[GGA-PBE] LuTaO4 [P2/c], +3% biaxial strain in the (001) plane: calculated band gap = 4.30 eV
[GGA-PBEsol] ordered Sc0.25Ga0.25Al0.5N [P-42m, #111]: bulk elastic modulus = 180 GPa